{"formula": "clean TiN(100)", "case": "reaction Ru(dmbd)(CO)3 → Ru(CO)3* + dmbd* (Ru(dmbd)(CO)3 = tricarbonyl(2,3-dimethylbutadiene)ruthenium) at a full inhibitor layer of butanal (bound by butanal → C4H7O* + ½ H2; 5.6 per nm²), less one molecule per cell,, cell footprint 1.78 nm², gas pressure set to 10 Pa", "xc": "transition-state theory on rev-vdW-DF2//r2SCAN+rVV10", "remark": "not checked against measurements; from a constrained structure, not a true saddle; its electronic state is in doubt; the final products' energy is unknown; the inhibitors move aside, over an unknown barrier; with estimated vibrations", "log10(net TOF / s⁻¹) at 150 °C, without competing reactions": -50.2, "log10(net TOF / s⁻¹) at 250 °C, without competing reactions": -41.3, "log10(net TOF / s⁻¹) at 350 °C, without competing reactions": -35.2}
{"formula": "amorphous Al2O3 with 7.2 OH per nm²", "case": "reaction O-H* + MoO2Br2 → O-MoO2Br* + HBr at a full inhibitor layer of bis(dimethylamino)dimethylsilane (bound by SiMe2(NMe2)2 + H* → SiC4H12N* + C2H7N; 1.8 per nm²), less one molecule per cell,, 1.11 nm² cell, gas at 10 Pa", "xc": "transition-state theory on r2SCAN+rVV10", "remark": "not checked against measurements; one patch of a glass that a learned potential made; the slab has a lower form; with estimated vibrations", "log10(net TOF / s⁻¹) at 250 °C, without competing reactions": 4.1, "log10(net TOF / s⁻¹) at 400 °C, without competing reactions": 4.0, "log10(net TOF / s⁻¹) at 550 °C, without competing reactions": 3.6}
{"formula": "hydroxylated monoclinic ZrO2(-111), with 4.5 bridging OH per nm²", "case": "reaction [C4H9O]* + Ru(tmm)(CO)3 → [C4H9O]Ru(tmm)(CO)2* + CO (Ru(tmm)(CO)3 = tricarbonyl(trimethylenemethane)ruthenium) at a full inhibitor layer of butanal (bound by butanal + H* → C4H9O*; 3.0 per nm²), 1.33 nm² cell, gas at 10 Pa", "xc": "transition-state theory on optB88-vdW//r2SCAN+rVV10", "remark": "not checked against measurements; an unconfirmed saddle; the separated products may be too high; with estimated vibrations", "log10(net TOF / s⁻¹) at 150 °C, without competing reactions": -16.5, "log10(net TOF / s⁻¹) at 250 °C, without competing reactions": -13.5, "log10(net TOF / s⁻¹) at 350 °C, without competing reactions": -11.4}
{"formula": "amorphous Si3N4 with 4.3 NH2 and 4.3 NH per nm²", "case": "reaction [C4H7O2]* + Mo(CO)6 → [C4H7O2]Mo(CO)5* + CO at a full inhibitor layer of butanoic acid (bound by nPrCOOH + NH2* → C4H7O2* + NH3; 4.3 per nm²), 1.16 nm² cell, gas at 10 Pa", "xc": "transition-state theory on rev-vdW-DF2//r2SCAN+rVV10", "remark": "not checked against measurements; its edge-sharing tetrahedra may be unusually reactive; one patch of a glass that a learned potential made; the slab has a lower form; with estimated vibrations", "log10(net TOF / s⁻¹) at 150 °C, without competing reactions": -13.5, "log10(net TOF / s⁻¹) at 250 °C, without competing reactions": -11.0, "log10(net TOF / s⁻¹) at 350 °C, without competing reactions": -9.3}
{"formula": "dried amorphous SiO2 surface exposing strained Si sites (free OH density 1.4 nm⁻²)", "case": "reaction [C6H6N]* + Ru(tmm)(CO)3 → [C6H6N]Ru(tmm)(CO)2* + CO (Ru(tmm)(CO)3 = tricarbonyl(trimethylenemethane)ruthenium) at a full inhibitor layer of aniline (bound by aniline → C6H6N* + H*; 1.4 per nm²), less one molecule per cell,, cell footprint 1.45 nm², gas pressure set to 10 Pa", "xc": "transition-state theory on rev-vdW-DF2//r2SCAN+rVV10", "remark": "not checked against measurements; an unconfirmed saddle; one patch of a glass that a learned potential made; the separated products may be too high; the slab has a lower form; with estimated vibrations", "log10(net TOF / s⁻¹) at 150 °C, without competing reactions": -19.5, "log10(net TOF / s⁻¹) at 250 °C, without competing reactions": -16.0, "log10(net TOF / s⁻¹) at 350 °C, without competing reactions": -13.6}
{"formula": "pristine Ru(0001)", "case": "reaction Ru(tmm)(CO)3 → Ru(tmm)(CO)2* + CO* (Ru(tmm)(CO)3 = tricarbonyl(trimethylenemethane)ruthenium) at a full inhibitor layer of HCOOH (bound by HCOOH → CHO2* + ½ H2; 7.6 per nm²), less one molecule per cell,, cell footprint 1.57 nm², gas pressure set to 10 Pa", "xc": "transition-state theory on rev-vdW-DF2//r2SCAN+rVV10", "remark": "not checked against measurements; from a constrained structure, not a true saddle; the inhibitors move aside, over an unknown barrier; the product can fall back, so it assumes a further step that takes 1 s; the top may be a constrained point on the way into the layer; with estimated vibrations", "log10(net TOF / s⁻¹) at 150 °C, without competing reactions": -11.8, "log10(net TOF / s⁻¹) at 250 °C, without competing reactions": -12.3, "log10(net TOF / s⁻¹) at 350 °C, without competing reactions": -12.6}
{"formula": "pristine W(110)", "case": "reaction Ru(tmm)(CO)3 → C7H5O3Ru* + H* (by C-H scission; Ru(tmm)(CO)3 = tricarbonyl(trimethylenemethane)ruthenium) at a full inhibitor layer of aniline (bound by aniline → C6H6N* + ½ H2; 2.0 per nm²), cell footprint 1.48 nm², gas pressure set to 10 Pa", "xc": "transition-state theory on r2SCAN+rVV10", "remark": "not checked against measurements; assumes that the H is carried off; no path to this product was searched; with estimated vibrations", "log10(net TOF / s⁻¹) at 150 °C, without competing reactions": -30.1, "log10(net TOF / s⁻¹) at 250 °C, without competing reactions": -21.8, "log10(net TOF / s⁻¹) at 350 °C, without competing reactions": -16.2}
{"formula": "amorphous HfO2 with 6.7 OH per 100 Å² of surface", "case": "reaction O-[C3H7Cl2Si]* + Hf(NMe2)4 → O-Hf(NMe2)3* + [C3H7Cl2Si]NMe2* (Hf(NMe2)4 = tetrakis(dimethylamido)hafnium) at a full inhibitor layer of trichloro(propyl)silane (bound by Si(nPr)Cl3 + H* → SiC3H7Cl2* + HCl; 2.5 per nm²), less one molecule per cell,, cell footprint 1.19 nm², gas pressure set to 10 Pa", "xc": "transition-state theory on ωB97M-V//r2SCAN+rVV10", "remark": "not checked against measurements; a by-product's leaving isn't counted; a higher saddle may lie on the way; an unconfirmed saddle; one patch of a glass that a learned potential made; the product can fall back, so it assumes a further step that takes 1 s; with estimated vibrations", "log10(net TOF / s⁻¹) at 150 °C, without competing reactions": -9.5, "log10(net TOF / s⁻¹) at 250 °C, without competing reactions": -11.7, "log10(net TOF / s⁻¹) at 350 °C, without competing reactions": -13.1}
{"formula": "AlN(0001) with a mixed 3:1 NH2:NH3 termination, one group on every top Al atom", "case": "reaction AcOH → C2H3O2* + H* (AcOH = acetic acid), cell footprint 1.00 nm², gas pressure set to 10 Pa", "xc": "transition-state theory on rev-vdW-DF2//r2SCAN+rVV10", "remark": "this method missed its lab check on sticking probabilities; the polar slab has an unscreened field; the product can fall back, so it assumes a further step that takes 1 s", "log10(net TOF / s⁻¹) at 150 °C, without competing reactions": -4.7, "log10(net TOF / s⁻¹) at 250 °C, without competing reactions": -6.3, "log10(net TOF / s⁻¹) at 350 °C, without competing reactions": -7.4, "log10(net TOF / s⁻¹) at 450 °C, without competing reactions": -8.1}
{"formula": "bare Cu(111)", "case": "reaction [CH3S]* + Ru(tmm)(CO)3 → [CH3S]Ru(tmm)(CO)2* + CO (Ru(tmm)(CO)3 = tricarbonyl(trimethylenemethane)ruthenium) at a full inhibitor layer of methanethiol (bound by MeSH → CH3S* + ½ H2; 6.1 per nm²), less one molecule per cell,, 1.48 nm² cell, gas at 10 Pa", "xc": "transition-state theory on rev-vdW-DF2//r2SCAN+rVV10", "remark": "not checked against measurements; an unconfirmed saddle; the separated products may be too high; with estimated vibrations", "log10(net TOF / s⁻¹) at 150 °C, without competing reactions": -13.8, "log10(net TOF / s⁻¹) at 250 °C, without competing reactions": -11.3, "log10(net TOF / s⁻¹) at 350 °C, without competing reactions": -9.5}
{"formula": "a-MoO3 with 4.1 OH/nm² (Mo native oxide model)", "case": "reaction MoCl5 → MoCl4* + Cl* at a full inhibitor layer of ethanol (bound by EtOH + OH* → C2H5O* + H2O; 3.4 per nm²), less one molecule per cell,, cell footprint 1.46 nm², gas pressure set to 10 Pa", "xc": "transition-state theory on r2SCAN+rVV10", "remark": "not checked against measurements; from a constrained structure, not a true saddle; one patch of a glass that a learned potential made; the product can fall back, so it assumes a further step that takes 1 s; the top may be a constrained point on the way into the layer; with estimated vibrations", "log10(net TOF / s⁻¹) at 250 °C, without competing reactions": 0.4, "log10(net TOF / s⁻¹) at 400 °C, without competing reactions": -2.5, "log10(net TOF / s⁻¹) at 550 °C, without competing reactions": -4.6}
{"formula": "Cu native-oxide surrogate, Cu2O(100) with 5.6 bridging OH per square nanometer", "case": "reaction O-H* + Ru(tmm)(CO)3 → O-Ru(CO)3(tmm·H)* (Ru(tmm)(CO)3 = tricarbonyl(trimethylenemethane)ruthenium) at a full inhibitor layer of acetic acid (bound by AcOH + OH* → C2H3O2* + H2O; 5.6 per nm²), less one molecule per cell,, cell footprint 1.43 nm², gas pressure set to 10 Pa", "xc": "transition-state theory on r2SCAN+rVV10", "remark": "not checked against measurements; other bonds change too; the product can fall back, so it assumes a further step that takes 1 s; with estimated vibrations", "log10(net TOF / s⁻¹) at 150 °C, without competing reactions": -19.9, "log10(net TOF / s⁻¹) at 250 °C, without competing reactions": -18.7, "log10(net TOF / s⁻¹) at 350 °C, without competing reactions": -17.9}
{"formula": "pristine Mo(110)", "case": "reaction WF6 → WF5* + F*, cell footprint 1.12 nm², gas pressure set to 10 Pa", "xc": "transition-state theory on optB88-vdW//r2SCAN+rVV10", "remark": "r2SCAN+rVV10 missed its lab check on sticking probabilities; a higher saddle may lie on the way; a lower path may exist; the adsorbed molecule has a nearly broken bond; the product can fall back, so it assumes a further step that takes 1 s", "log10(net TOF / s⁻¹) at 150 °C, without competing reactions": 3.3, "log10(net TOF / s⁻¹) at 250 °C, without competing reactions": 2.7, "log10(net TOF / s⁻¹) at 350 °C, without competing reactions": 2.3, "log10(net TOF / s⁻¹) at 450 °C, without competing reactions": 2.0}